Simulation summary

crystal & space group & case & method & result \\
\hline
HfZrN2 & #187 & +0.8% biaxial strain in the (0001) plane & PET-OMat-S (machine-learned potential) & V/N 12.1 Å³/atom \\
CoSb2Te4 & - & sheet, +0.75% biaxial strain in its plane & DFT-PBE & DOS spin polarization near EF 66.62 %; maximum local spin moment 0.931 Bohr magnetons; total energy per atom referenced to zero strain 0.852 meV/atom; avg. in-plane σ2D (tension > 0) 0.841 N/m \\
TiNiAl2 & #225 & at 4.5 GPa & LDA (VWN) & average DOS within approximately ±0.2 eV of the Fermi level 1.013 states/eV per atom; ⟨vF⟩ 2.096 10⁵ m/s \\
TiTa2Al9 & #69 & - & PET-OMat-S (machine-learned potential) & K0 123 GPa \\
WN & #186 & -3.6% biaxial strain in the (0001) plane, other dimensions held & DFT (LDA) & average DOS within approximately ±0.2 eV of the Fermi level 0.594 states/eV per atom; ⟨vF⟩ 4.468 10⁵ m/s \\
Pt3Al7 & #229 & - & SevenNet-0 (machine-learned potential) & longitudinal sound speed in the polycrystalline material 4.419 km s⁻¹; transverse sound velocity vt of the polycrystalline aggregate 1.632 km s⁻¹; elastic Debye temperature θD 214.1 K \\
Pb2SSe & R-3m & +2.4% biaxial strain in the (10-10) plane & DFT-PBE & V/N 29.3 Å³/atom \\
ε-FeSi & #198 & -4.5% uniaxial strain along [111] & DFT (r2SCAN) & frequency of the lowest Γ-point optical mode (negative values denote imaginary frequencies) 234.1 cm-1 \\